First-principles data

Q: What does RPBE give for VTaSe5 in I4mm?
A: The density of states within about 0.2 eV of the Fermi level is 0.654 states/eV per atom.

Q: What does Stillinger-Weber (force field) give for CdZnSe2 in P3m1 (+1% biaxial strain in the (0001) plane, other dimensions held) (remark: without LO-TO splitting)?
A: The highest zone-center phonon frequency is 312 cm-1.

Q: What does DFT (PBEsol) give for BaGa2H2 in P-3m1?
A: The density of states within about 0.2 eV of the Fermi level is 0.053 states/eV per atom.

Q: What does DFT (PBEsol) give for ordered Ru2Ge0.5Si0.5 in P-6m2 (external pressure of 6 GPa)?
A: The volume is 13 Å³/atom.

In experiments on unstrained TiB (Pnma), the Young's modulus is 371 GPa.
Q: What does MACE-MPA-0 (machine-learned potential) give for cubic titanium monoboride (in the TiC lattice)?
A: The shear modulus (Hill average) is 132.9 GPa, the Young's modulus (Hill average) is 353.6 GPa, the elastic constant C11 is 696.1 GPa, the elastic constant C12 is 171.5 GPa, the elastic constant C44 is 81.24 GPa and the Poisson's ratio (Hill average) is 0.330.

Task: estimate the SevenNet-0 (machine-learned potential) result for InCuK in F-43m.
Answer: volume 30 Å³/atom

Task: estimate the DFT (PBE) result for YLa3O6 in P3m1 (uniaxial strain ε = -3% along [1-100]).
Answer: mean transverse strain 1.567 %

Task: estimate the rigid-ion Morse (force field) result for zircon-type ZrSiO4 (under uniaxial strain of -4.5% in the [110] direction, other dimensions fixed).
Answer: energy relative to the unstrained cell 28.32 meV/atom and uniaxial stress, positive in tension -19.08 GPa